DFT results

When Fe<sub>Ni</sub> in Co<sub>3</sub>Ni<sub>2</sub>Si<sub>10</sub> (P-1, No. 2) (1 of 4 replaced) is calculated with r²SCAN, the density of electronic states g(E) within roughly 0.4 eV on either side of the Fermi level is 0.271 states/eV per atom.
We ran MACE-MPA-0 (machine-learned potential) on Sn<sub>5</sub>Ge<sub>2</sub>Si<sub>3</sub> (R3m, No. 160) and found that its shear modulus (VRH average) is 16.84 GPa, its E<sub>VRH</sub> is 45.89 GPa, its C<sub>11</sub> is 77.83 GPa, its C<sub>12</sub> is 41.96 GPa, its C<sub>13</sub> is 41.84 GPa and its C<sub>33</sub> is 97.15 GPa.